DFT results

- Sr3Hf2VO9 [C2/m]: r²SCAN+U electron effective mass along a direction 9° from [101] 0.81 m₀, effective mass of electrons along the crystallographic b axis 1.8 m₀, me* at 26° from c 1.8 m₀